With LAK on r2SCAN geometries, we obtain for an O atom (bonded to 2 In and 1 Ga; 3.01 Å from the defect) at an O vacancy holding one H (charge +1; as H on metal; the missing O was bonded to 2 In and 1 Ga; nearest metals Ga at 1.9 Å, In at 2.3 Å, In at 2.3 Å, Zn at 3.0 Å and In at 3.7 Å) in amorphous In-Ga-Zn oxide (In:Ga:Zn = 1:2:1) (remark: such values missed their lab check; a learned potential made the glass) a ¹⁷O quadrupolar coupling constant C_Q of 5.98 MHz. Calculations on an O atom (bonded to 4 Zn; 3.41 Å from the defect) at an O vacancy (charge 0; the missing O was bonded to 2 In and 1 Zn; nearest metals In at 1.7 Å, In at 2.2 Å, Zn at 2.4 Å, In at 3.0 Å and In at 3.1 Å) in amorphous In-Ga-Zn oxide (In:Ga:Zn = 2:1:3) with HSE06 on r2SCAN geometries (remark: such values missed their lab check; a learned potential made the glass) yield a ¹⁷O quadrupolar coupling constant C_Q of -2.14 MHz. Calculations on an O atom (bonded to 4 In at 2.05 to 2.30 Å) in non-crystalline In-Zn oxide of metal composition In:Zn = 5:1 (defect-free, melt-quenched sample 3) with r2SCAN (remark: such values missed their lab check; a learned potential made the glass) yield a ¹⁷O quadrupolar coupling constant C_Q of 2.23 MHz and a η (EFG) of 0.85. With r2SCAN, we obtain for an O atom (bonded to 3 In at 2.09 to 2.15 Å) in amorphous In2O3 (defect-free, quenched sample 7) (remark: such values missed their lab check; a learned potential made the glass) a ¹⁷O quadrupolar coupling constant C_Q of 3.47 MHz and a η (EFG) of 0.63.